Simulation summary

Compound, Case, Functional, Li Bader charge q (ground state) [e]
GaN, "complex formed by boron replacing gallium and lithium at an interstitial site, charge +1, atom: Li with 5 N at 1.87 to 2.29 Å, 1 B at 2.11 Å and 5 Ga at 2.25 to 2.54 Å, part of the defect", r2SCAN meta-GGA, 0.81